DFT results

formula & symmetry & method & remark & result \\
\hline
Cr$_{2}$O$_{5}$Ti & #15 & r2SCAN+U & - & effective mass of electrons 2.90 m₀ \\
CeMnNO & #26 & DFT-r2SCAN & - & average partial charge on cerium by Bader partitioning 1.85 e; average partial charge on manganese by Bader partitioning 1.23 e; average partial charge on oxygen by Bader partitioning -1.37 e; average partial charge on nitrogen by Bader partitioning -1.71 e \\
C12H28Cl2CuN4O10 & P-1 & DFT-HSE06 & - & magnitude of the largest Cu magnetic moment within atomic spheres 0.66 μB \\
CsSmCdTe3 & Cmcm & DFT-HSE06 & 4f levels left out & calculated minimum direct energy gap 2.23 eV; calculated electronic band gap E$_{g}$ with SOC included 1.91 eV; calculated direct gap E$_{g}$,dir with spin-orbit coupling included 1.99 eV \\